DFT results

PBEsol gives Ag substituting for Ir in SrIr2 [Fd-3m] (1 in 16) a near-Fermi-level density of states (DOS, window half-width ≈ 0.4 eV) of 0.844 states/eV per atom.
LDA predicts that Al substituting for Co (next to 10 Co and 2 Ru) in RuCo6 [C2/m] (16.7% Al) has a near-Fermi-level density of states (DOS, window half-width ≈ 0.4 eV) of 1.450 states/eV per atom, a spin polarization near E_F of -9.58 %, a net spin magnetisation per cell of 4.429 μ_B and a highest spin moment of any atom of 1.217 μ_B.